[PBEsol] CaZnF4 (I41/a): shear modulus of elasticity = 20 GPa, modulus of elasticity = 55 GPa
[r²SCAN] Pd₂Hf (I4/mmm, no. 139): middle principal plasma frequency normalised by the highest = 1, α_sol (flat surface) = 51 %, daylight transmittance at a film thickness of 10 nm = 41 %, plasmonic quality factor −ε1/ε2 at 532 nm = 0.00, 532 nm reflectivity = 37 %, absolute reflectance anisotropy between polarizations at 532 nm = 4 points
[r²SCAN] NiHf₆Te₂ (P6̄2m, no. 189): calculated density = 12.52 g/cm^3, E_hull (compound itself excluded from the hull) = -5 meV/atom, cohesive energy = 5.77 eV atom⁻¹, total DOS at the Fermi energy = 0.44 per eV per atom
[r²SCAN] V₂ZrCaO₈ (I4̄m2, no. 119) (remark: without LO-TO splitting): highest phonon wavenumber at q = 0 (without LO–TO splitting) = 921 cm-1
[PBEsol] Ti5Ge2C3 (R-3m): resistivity of a square wire of width 8 nm at room temperature = 24.6 μΩ·cm
[Boltzmann equation in r2SCAN, with Ag's mass set to 63.5] ZnAg₂GeTeS₃ (Cm, no. 8), temperature: 300, mass of: Ag, mass: 63.5: off-diagonal share of the phonon thermal conductivity at room temperature from r2SCAN Boltzmann transport with one atomic species assigned a different mass = 13.58 %, Γ_4ph/Γ_total of heat-carrying phonons at room temperature (r2SCAN, BTE, mass of one element changed) = 25.4 %, mean free path Λ50 at which the normalized cumulative κ_lat reaches 0.5 (r²SCAN BTE, one element's mass modified, T = 300 K) = 19.4 nm, a-axis lattice thermal conductivity κ_lat at room temperature with mass substitution on one element (r2SCAN, phonon BTE) = 1.22 W/(m·K), κL along b at room temperature (r2SCAN, phonon BTE, modified mass for one element) = 1.41 W/(m·K), κL along c at room temperature (r2SCAN BTE, mass of one atomic species changed) = 1.00 W/(m·K)
[r²SCAN] Zn₂CaSe₃ (Cc, no. 9): magnetic moment per atom = 0.00 μB per atom
[r2SCAN+U] ZnMg₅O₆ (C2/m, no. 12): B0 = 171 GPa